Simulation summary

When Cd₂Cu₄S₃Se₃ [P3m1, trigonal] is calculated with PET-MAD-S 1.6 (machine-learned potential), the elastic constant C44 is 13.46 GPa, the Hill-averaged Poisson ratio is 0.406, the v_L (polycrystal) is 4.001 km s⁻¹, the isotropic aggregate V_S is 1.588 km s⁻¹ and the Debye characteristic temperature from elastic data is 194.4 K.
We ran MACE-MPA-0 (machine-learned potential) on Hf4GaSnN2 [P-6m2] and found that its elastic constant C44 is 84.59 GPa, its Hill-averaged Poisson ratio is 0.290, its v_L (polycrystal) is 4.429 km s⁻¹, its isotropic aggregate V_S is 2.408 km s⁻¹ and its Debye characteristic temperature from elastic data is 316.5 K.
When HfTaIn₄ [P4/mmm, tetragonal] is calculated with MACE-MPA-0 (machine-learned potential), the elastic constant C44 is 23.09 GPa and the Hill-averaged Poisson ratio is 0.356.
We ran PET-OMAD-S (machine-learned potential) on MgPb₃Sn₂Te₆ [P3m1, trigonal] and found that its elastic constant C44 is 36.45 GPa, its Hill-averaged Poisson ratio is 0.288, its v_L (polycrystal) is 3.096 km s⁻¹, its isotropic aggregate V_S is 1.688 km s⁻¹ and its Debye characteristic temperature from elastic data is 177.8 K.
When In₇PSb₆ [I-4m2, tetragonal] is calculated with PET-OMAD-S (machine-learned potential), the elastic constant C44 is 27.46 GPa, the Hill-averaged Poisson ratio is 0.303, the Vickers hardness predicted by an empirical model is 3.060 GPa, the v_L (polycrystal) is 3.575 km s⁻¹, the isotropic aggregate V_S is 1.902 km s⁻¹ and the Debye characteristic temperature from elastic data is 197.0 K.
When Ta₂Nb₃Ge [R-3m, rhombohedral] is calculated with MACE-MPA-0 (machine-learned potential), the elastic constant C44 is 82.47 GPa, the Hill-averaged Poisson ratio is 0.339, the v_L (polycrystal) is 5.285 km s⁻¹, the isotropic aggregate V_S is 2.607 km s⁻¹ and the Debye characteristic temperature from elastic data is 332.2 K.
When Si₁₃C [I-4m2, tetragonal] is calculated with PET-OMat-S (machine-learned potential), the elastic constant C44 is 77.50 GPa, the Hill-averaged Poisson ratio is 0.225, the Vickers hardness predicted by an empirical model is 9.622 GPa, the v_L (polycrystal) is 8.679 km s⁻¹, the isotropic aggregate V_S is 5.170 km s⁻¹ and the Debye characteristic temperature from elastic data is 641.2 K.
When Nb4B2SnS [P-6m2] is calculated with PET-OMat-S (machine-learned potential), the elastic constant C44 is 132.2 GPa, the Hill-averaged Poisson ratio is 0.238, the v_L (polycrystal) is 6.317 km s⁻¹, the isotropic aggregate V_S is 3.702 km s⁻¹ and the Debye characteristic temperature from elastic data is 489.7 K.
We ran PET-OMAD-S (machine-learned potential) on TiGe₃C₄ [P3m1, trigonal] and found that its elastic constant C44 is 60.34 GPa, its Hill-averaged Poisson ratio is 0.271, its v_L (polycrystal) is 7.437 km s⁻¹, its isotropic aggregate V_S is 4.171 km s⁻¹ and its Debye characteristic temperature from elastic data is 600.5 K.
When MgCd₆SeTe₆ [R3m, rhombohedral] is calculated with PET-OMat-S+D3(BJ) (machine-learned potential), the elastic constant C44 is 10.39 GPa, the Hill-averaged Poisson ratio is 0.363, the v_L (polycrystal) is 3.199 km s⁻¹, the isotropic aggregate V_S is 1.485 km s⁻¹ and the Debye characteristic temperature from elastic data is 154.6 K.
When Al₄NP₃ [P-4m2, tetragonal] is calculated with GFN1-xTB (tight binding), the elastic constant C44 is 45.23 GPa, the Hill-averaged Poisson ratio is 0.291, the Vickers hardness predicted by an empirical model is 5.396 GPa, the v_L (polycrystal) is 7.198 km s⁻¹, the isotropic aggregate V_S is 3.909 km s⁻¹ and the Debye characteristic temperature from elastic data is 486.0 K.
We ran SevenNet-0 (machine-learned potential) on Mg2Co3As [R-3m] and found that its elastic constant C44 is 52.51 GPa, its Hill-averaged Poisson ratio is 0.335, its v_L (polycrystal) is 5.453 km s⁻¹, its isotropic aggregate V_S is 2.718 km s⁻¹ and its Debye characteristic temperature from elastic data is 379.5 K.